Computed values

amorphous mixed oxide of indium, gallium and zinc in the atomic proportions 1:3:2, O atom (of a hydroxyl; neighbours In at 2.09 Å (which has 5 O), In at 2.16 Å (6 O); H at 0.986 Å; 0.99 Å from the defect) at interstitial H (charge +1; as a hydroxyl; nearest metals Ga at 2.4 Å, In at 2.5 Å, In at 2.5 Å, Zn at 2.7 Å and Ga at 2.9 Å), 1 eV broadening, energies calibrated against the measured ZnO peak | LAK with a full core hole on r2SCAN geometries (remark: not checked against measurements; a learned potential made the glass) | peak cross-section of the O K-edge absorption (1st of 4 peaks) 0.64 Mb | peak cross-section of the O K-edge absorption (2nd of 4 peaks) 1.18 Mb | peak cross-section of the O K-edge absorption (3rd of 4 peaks) 1.01 Mb | peak cross-section of the O K-edge absorption (4th of 4 peaks) 0.43 Mb